TiNiSi-type MnCoSi, (001)-plane biaxial strain: +3%, cell clamped out of plane by MS1 -> theoretical E$_{g}$ 0.0 eV
tetragonal PbWO$_{4}$, +1% strain applied along the [001] axis by hybrid DFT (HSE06) -> theoretical E$_{g}$ 4.5 eV [experiment: unstrained PbWO4 (scheelite, I41/a): band gap 3.9 eV]